Calculated properties

1. HfRhPt [P6_3/mmc]: r²SCAN basal-plane ρe-ph at room temperature 47.79 μΩ·cm, phonon-limited electrical resistivity ρc at room temperature 39.75 μΩ·cm, total EPC strength λ 0.557, mean free path of electrons at room temperature 4.089 nm
2. V2PdN [P6_3/mmc], with the lattice vectors of Ti2PdN: PBEsol basal-plane ρe-ph at room temperature 18.35 μΩ·cm, phonon-limited electrical resistivity ρc at room temperature 28.33 μΩ·cm, total EPC strength λ 0.356, mean free path of electrons at room temperature 5.032 nm
3. Hf2CAl [R3m]: r²SCAN basal-plane ρe-ph at room temperature 12.44 μΩ·cm, phonon-limited electrical resistivity ρc at room temperature 137.5 μΩ·cm, total EPC strength λ 0.232, mean free path of electrons at room temperature 12.38 nm
4. BaCu3 [R-3m], with the lattice vectors of BaPt3: PBEsol basal-plane ρe-ph at room temperature 17.57 μΩ·cm, phonon-limited electrical resistivity ρc at room temperature 58.12 μΩ·cm, total EPC strength λ 0.369, mean free path of electrons at room temperature 7.519 nm